{"formula": "θ-Al2O3", "sg": "C2/m", "case": "(V_Al–Ga_Al) defect complex, -2 charge state, spin-1/2, at Al sites with 4 and 4 O neighbors at average distances of 1.77 and 1.77 Å respectively, near-C1 symmetry", "xc": "DD-PBE0 on HSE06 geometries", "net spin magnetization summed over all Al sites [electrons]": -0.01, "net spin magnetization summed over all Ga sites [electrons]": 0.00, "net spin magnetization summed over all O sites [electrons]": 1.01}